Task: estimate the rev-vdW-DF2 result for the H-elimination step cyclo[CCCH2CH2CCCHCH]* → cyclo[CCCH2CHCCCHCH]* + H* on an Ir(100) slab.
Answer: length of the breaking C-H bond in the transition state 1.35 Å, abs(ν_imag) at the TS, rigid slab 638 1/cm, Bader charge on the adsorbate in the transition state (net) -0.65 e and zero-point energy correction to the forward activation energy -0.17 eV